{"formula": "Bi6MgO8(SO4)2", "sg": "C2, #5", "case": "self-localized hole", "xc": "r²SCAN", "polaron binding energy [eV]": 0.67, "height of the level above the top of the valence band [eV]": 1.61, "lattice deformation energy [eV]": 0.94, "migration barrier [eV]": 0.26}
{"formula": "barium tetrafluoroborate (Ba(BF4)2)", "sg": "C2/m, #12", "case": "point defect K_Ba", "xc": "r2SCAN with HSE06 band edges", "remark": "further charges may be stable", "acceptor ionization energy (0/−) [eV]": 2.85, "transition level ε(0/−) measured down from the CBM [eV]": 7.78}
{"formula": "BaAgSF", "sg": "P4/nmm, #129", "case": "point defect F_i", "xc": "HSE06", "remark": "further charges may be stable", "acceptor ionization energy (0/−) [eV]": 0.56, "transition level ε(0/−) measured down from the CBM [eV]": 1.96}
{"formula": "monoclinic calcium gallate", "case": "point defect V_O[0], site 4e at 0.14 0.74 0.07, O-rich", "xc": "r²SCAN", "defect formation energy without geometry optimisation [eV]": 4.93, "net magnetic moment change Δμ [μB]": 0.0}
{"formula": "gadolinium hexaboride (GdB6)", "sg": "Pm-3m, #221", "case": "(110) facet, outermost layer half a layer of GdB2, subsurface 2 B", "xc": "r²SCAN", "magnetization integrated within the sphere around each topmost Gd atom [μB]": 6.94}
{"formula": "GaSe0.104S0.896", "sg": "P63/mmc, #194", "case": "configurationally random alloy", "xc": "HSE06", "band gap from the valence band maximum to the conduction band edge at K [eV]": 2.48}
{"formula": "CaAg2F6", "sg": "P-1, #2", "case": "(1-10) facet, outermost layer F, subsurface F, F and CaAg2", "xc": "r2SCAN+rVV10", "perpendicular relaxation of the outermost fluorine atoms away from the slab's central plane [Å]": -0.08}
{"formula": "Bi6ZrO12", "sg": "R-3, #148", "xc": "r²SCAN", "volume [Å³ per atom]": 15}